Simulation summary

At the PBE level, TiW (Cmmm) (+1% biaxial strain in the (010) plane) shows a calculated electronic band gap of 0.00 eV.
At the PBEsol level, tetragonal Mg2SSe2Zn (I-4m2) shows a hole eff. mass (directional harmonic avg.) of 0.450 mₑ.
Experiment gives Co (P63/mmc) a saturation moment per atom of 1.72 μB (from saturation magnetisation). According to MS2, orthorhombic Co (Cmcm) has a magnetic moment of 1.75 Bohr magnetons per atom.
According to PET-OMat-S (machine-learned potential), HfTaSi3Ge (Cm) has a G_VRH of 66.45 GPa, an E_VRH of 171.5 GPa, a Hill-averaged Poisson ratio of 0.290, an aggregate compressional wave velocity VP of 5.038 km s⁻¹, a shear sound speed (polycrystalline) of 2.739 km s⁻¹ and a ΘD (elastic) of 360.0 K.
At the PET-OMat-S (machine-learned potential) level, orthorhombic NbP4Ta3 (Pmmm) shows a formation energy from the elements of -0.46 eV atom⁻¹.
At the WC level, monoclinic Al4Co2Pt (Cm) (on the lattice of Co2NiAl4) shows a magnetic moment of 0.05 Bohr magnetons per atom.
At the MS2 level, TaNbS5 (Pmn21) (remark: doubtful: it includes the strain energy of another functional's geometry) shows a formation energy from the elements of -0.66 eV atom⁻¹.
In the lab, CuO4S (CuO4S type, Pnma) shows an ordered moment of 0.8 μB (for Cu, neutron diffraction). According to PBE+D3(BJ), cubic CuO4S (F-43m) has a near-Fermi-level density of states (DOS, window half-width ≈ 0.2 eV) of 0.954 states/eV per atom, a spin polarization near the Fermi level of -98.63 % and a maximum site-projected spin moment of 0.609 μ_B.